{"compound": "Sc3Ir2In3 (10-10)", "space_group": "P-62m", "system": "19.2 Å slab", "method": "DFT-HSE06", "remark": "doubtful: it includes the strain energy of another functional's geometry", "surface energy [J/m²]": 1.64}
{"compound": "ordered ZnSe0.375Te0.625", "space_group": "P3m1", "system": "phosphorus at the tellurium position (site 5 of 5), 1 of 15 replaced", "method": "DFT-HSE06", "remark": "doubtful", "theoretical widest band gap in the vicinity of the Fermi level [eV]": 1.526}
{"compound": "Sb2SeTe2", "system": "neutral tellurium-on-selenium antisite in a sheet, 20-atom host supercell", "method": "DFT (LDA)", "remark": "doubtful", "electron affinity (EA) [eV]": 4.77}
{"compound": "TaNi6Cu5", "space_group": "P2/m", "method": "DFT-PBEsol", "mean atomic volume [Å³/atom]": 11.3}
{"compound": "WIrCo2 (0 0 1)", "space_group": "Cmcm", "system": "8.3 Å slab", "method": "optB88-vdW", "density of states N(E) averaged over approximately EF ± 0.2 eV [states/eV per atom]": 0.988, "spin polarization ratio near the Fermi energy [%]": -26.16, "largest local spin magnetic moment μ_spin [μ_B]": 0.761}
{"compound": "MnSnNi6", "space_group": "Fm-3m", "method": "DFT (LDA)", "net magnetization [μB/atom]": 0.55}
{"compound": "Yb2CdS4", "space_group": "I4_1/amd", "system": "neutral vacant cadmium site, 28-atom supercell, referenced to the pure elements", "method": "SCAN+rVV10", "remark": "doubtful: it includes the strain energy of another functional's geometry", "ΔEf [eV]": 4.48}
{"compound": "HfNH (1 1 0)", "space_group": "F-43m", "system": "8.7 Å slab", "method": "DFT-r2SCAN", "surface energy [J/m²]": 1.64}
{"compound": "RhPd2In4", "space_group": "I4/mmm", "system": "neutral rhodium-on-indium antisite, 28-atom host supercell", "method": "DFT-r2SCAN", "average displacement of first-nearest-neighbor atoms away from the defect site [Å]": 0.120, "maximum change in position of a host atom [Å]": 0.284}
{"compound": "NiAgSe3", "system": "(010) thin film, thickness ≈ 12 Å, indices referred to the ordered cell, S substituted for the outermost Se", "method": "DFT-r2SCAN", "remark": "doubtful", "WF [eV]": 5.58}
{"compound": "Ba2SrIn", "space_group": "P1", "system": "calcium at the barium position (11-fold site), 1 of 16 replaced", "method": "DFT-r2SCAN", "remark": "doubtful: this method may have relaxed the cell to another structure than the given one", "density of states N(E) averaged over approximately EF ± 0.4 eV [states/eV per atom]": 1.061}
{"compound": "HfZrCuSi4 (0 0 1)", "space_group": "Cmcm", "system": "9.1 Å slab", "method": "r2SCAN+SOC", "remark": "doubtful: it includes the strain energy of another functional's geometry", "surface energy [J/m²]": 1.88}